DFT results

Crystal; Case; Method; Remark; Result
the reaction CoH(PF3)4* → CoH(PF3)3* + PF3* on Co/Si-terminated CoSi(100) precovered with 20.5 Co per nm²; 1.56 nm² cell; harmonic transition-state theory on RPBE//rev-vdW-DF2; "may include the slab's own magnetism; the path may rise further; only an estimate, as no saddle converged; may be too fast, as any rise to the separated fragments isn't counted; further bonds break past the saddle"; log10 of the reaction probability per incident gas molecule at 300 °C -16.3
dissociation of adsorbed CH3OH into adsorbed CH3O and H on CH2CHCH2-precovered Mo(321) (2.7 CH2CHCH2 per nm²); surface cell area 1.11 nm²; harmonic transition-state theory on optB88-vdW//rev-vdW-DF2; "the same calculation in rev-vdW-DF2 missed its lab check on clean surfaces' barriers; any barrier to entering the layer is left out"; decadic logarithm of the reactive sticking coefficient at 300 °C in the absence of blocking by the layer 0.0
reaction Ti(CH3)Cl3* → TiCl3* + CH3* on Si-terminated C54-TiSi2(111) precovered with 10.3 Cl per nm²; surface cell area 1.36 nm²; harmonic transition-state theory on RPBE//rev-vdW-DF2; "the layer has a lower arrangement that the search missed; the surface itself rearranges; counts from the reactant's rearranged layer; may include a further rebuilding of the surface; may be too fast, as any rise to the separated fragments isn't counted"; decadic logarithm of the reactive sticking coefficient at 300 °C in the absence of blocking by the layer -18.4
reaction Ti(N(CH3)2)2Cl2* → Ti(N(CH3)2)2Cl* + Cl* on Al-terminated γ-TiAl(110) precovered with 6.6 H per nm²; surface cell area 1.37 nm²; harmonic transition-state theory on optB88-vdW//rev-vdW-DF2; "the same calculation in rev-vdW-DF2 missed its lab check on clean surfaces' barriers; counts from the reactant's rearranged layer; may be too fast, as any rise to the separated fragments isn't counted"; decadic logarithm of the reactive sticking coefficient at 300 °C in the absence of blocking by the layer 0.0
the reaction MoCl5* → MoCl4* + Cl* on Si-terminated tetragonal MoSi2(112) precovered with 6.5 CH3 per nm²; 1.24 nm² cell; harmonic transition-state theory on optB88-vdW//rev-vdW-DF2; "the same calculation in rev-vdW-DF2 missed its lab check on clean surfaces' barriers; the layer has a lower arrangement that the search missed; the surface itself rearranges; may include a further rebuilding of the surface; any barrier to entering the layer is left out; may be too fast, as any rise to the separated fragments isn't counted"; decadic logarithm of the reactive sticking coefficient at 300 °C in the absence of blocking by the layer 0.0
reaction Ni(iPr-dad)2* → Ni(CH3CH(CH3)NCHCHNC(CH3)CH3)(iPr-dad)* + H* on Ni/Si-terminated NiSi(111) precovered with 1.3 N(CH3)2 per nm²; 1.54 nm² cell, iPr-dad: 1,4-diisopropyl-1,4-diazabutadiene; harmonic transition-state theory on rev-vdW-DF2; "this method missed its lab check on clean surfaces' barriers; any barrier to entering the layer is left out; may be too fast, as any rise to the separated fragments isn't counted"; decadic logarithm of the reactive sticking coefficient at 300 °C in the absence of blocking by the layer 0.0
reaction NiCp(NO)* → Ni(cyclo[CCHCHCHCH])(NO)* + H* on Ni-terminated δ-Ni2Si(100) (axes b < a < c) precovered with 2.9 N(CH3)2 per nm²; surface cell area 1.05 nm²; harmonic transition-state theory on RPBE//rev-vdW-DF2; "the surface itself rearranges; may be too fast, as any rise to the separated fragments isn't counted"; decadic logarithm of the reactive sticking coefficient at 300 °C in the absence of blocking by the layer -10.0
reaction CH3OH* → CH2OH* + H* on Ru(0001) precovered with 0.6 p-cymene per nm²; 1.59 nm² cell, cymene: p-cymene; harmonic transition-state theory on RPBE//rev-vdW-DF2; any barrier to entering the layer is left out; decadic logarithm of the reactive sticking coefficient at 300 °C in the absence of blocking by the layer -10.9
reaction Co(Me-amd)2* → Co(Me-amd)* + Me-amd* on Si-terminated CoSi2(111) precovered with 8.1 Cl per nm²; 1.49 nm² cell, Me-amd: N,N'-dimethylacetamidinate; harmonic transition-state theory on optB88-vdW//rev-vdW-DF2; "the same calculation in rev-vdW-DF2 missed its lab check on clean surfaces' barriers; the surface itself rearranges; the layer rearranges into a higher form than its reference, and a lower one may exist; only an estimate, as no saddle converged; may be too fast, as any rise to the separated fragments isn't counted"; decadic logarithm of the reactive sticking coefficient at 300 °C in the absence of blocking by the layer -18.7
dissociation of adsorbed IrCl(CO)3 into adsorbed IrCl(CO)2 and CO on the Al/Ir-terminated IrAl(110) surface bearing 3.9 C2H5 per nm²; surface cell area 1.02 nm²; harmonic transition-state theory on optB88-vdW//rev-vdW-DF2; "the same calculation in rev-vdW-DF2 missed its lab check on clean surfaces' barriers; any barrier to entering the layer is left out; may be too fast, as any rise to the separated fragments isn't counted"; decadic logarithm of the reactive sticking coefficient at 300 °C in the absence of blocking by the layer 0.0
reaction Ru(acac)2(CO)2* → Ru(acac)(CO)2* + acac* on Al-terminated RuAl(100) precovered with 4.3 C2H5 per nm²; 1.61 nm² cell, acac: acetylacetonate; harmonic transition-state theory on rev-vdW-DF2; "this method missed its lab check on clean surfaces' barriers; any barrier to entering the layer is left out; only an estimate, as no saddle converged; may be too fast, as any rise to the separated fragments isn't counted"; decadic logarithm of the reactive sticking coefficient at 300 °C in the absence of blocking by the layer 0.0
RhCl(PF3)2* dissociation to Rh(PF3)2* + Cl* on O/Rh(211) with 7.9 O atoms/nm²; surface cell area 1.78 nm²; harmonic transition-state theory on optB88-vdW//rev-vdW-DF2; "the same calculation in rev-vdW-DF2 missed its lab check on clean surfaces' barriers; the barrier may be far too high, as the path may not begin at the reactant's lowest pose; the saddle has no imaginary mode on a rigid slab; the layer rearranges into a higher form than its reference, and a lower one may exist; may be too fast, as any rise to the separated fragments isn't counted"; decadic logarithm of the reactive sticking coefficient at 300 °C in the absence of blocking by the layer 0.0